First-principles data

ReLi5O6 [C2/m, no. 12], self-trapped electron / r2SCAN / self-trapping energy E_ST: 0.51 eV / level depth from the CBM (E_CBM − E): 1.44 eV / structural distortion energy ΔE_dist: 0.93 eV / hopping barrier: 0.16 eV